1. RuO4 on the bare GaAs(110) surface, coverage 0.74 × 10¹⁴ cm⁻², molecular state: r²SCAN+rVV10 (remark: partly dissociated, with a bond stretched by over 18%; a bond of the surface opens) d_min(Ru_ads-As_surf) 2.60 angstrom, d_min(O_ads-Ga_surf) 1.89 angstrom, d_min(O_ads-As_surf) 1.88 angstrom, largest change in Ru-O bond length on adsorption 0.330 angstrom